The reaction Sc* + F* + Si(CH3)3(OCH3)(g) → Sc(OCH3)* + SiF(CH3)3(g) at a top Sc atom (originally bonded to 5 F) on five-coordinate site of ScF3(100) (surface area of 1.62 nm² per cell) was studied in RPBE//r2SCAN+rVV10 (remark: not checked against measurements), where its reaction energy of the ligand's uptake equals 0.05 eV.